Computed values

| Crystal | Space group | Functional | Result |
|---|---|---|---|
| Cu3Ag | C2/m | DFT (r2SCAN) | electrons per atom (filled shells, Cu 3d) 9.8; band centre from the Fermi level (filled shells, Cu 3d) -2.79 eV; electrons per atom (filled shells, Ag 4d) 9.8; band centre from the Fermi level (filled shells, Ag 4d) -5.40 eV |
| Cs2AsF6Cl | R-3m | DFT (r2SCAN) | electrons per atom (filled shells, Cs 5p) 6.0; band centre from the valence band top (filled shells, Cs 5p) -6.21 eV; electrons per atom (filled shells, As 4s) 0.6; band centre from the valence band top (filled shells, As 4s) -11.00 eV; electrons per atom (filled shells, As 4p) 0.9; band centre from the valence band top (filled shells, As 4p) -7.24 eV |